At the DFT-r2SCAN level, Ir₂SrO₅ (space group P4bm) shows a ΔE_f of -1.30 eV per atom.

According to DFT-r2SCAN, Ru₅Co₂ (space group Cmcm) has a ΔE_f of 0.03 eV per atom.